crystal  symmetry  case  functional  remark  dissolution energy of Cd with elemental bulk Cd and Sc as reference states [eV]
Al3Sc  #221  cadmium replacing scandium (Cd_Sc)  PBEsol on r2SCAN geometries  not checked against measurements  3.27